Calculated properties

r2SCAN+rVV10 run on hydroxylated (-111) surface of monoclinic HfO2 with 2.3 terminal and 2.3 bridging OH groups per nm², surface Hf atom (bonded to 6 O, and to O of the adsorbate; 1.8 Å below the adsorbate-free surface's top heavy atom) beside intact adsorbed EtOH, adsorption density 0.76 nm⁻² finished: min. Hf-O bond distance = 2.06 Å, max. Hf-O bond distance = 2.25 Å, surface–adsorbate Hf–O bond length = 2.28 Å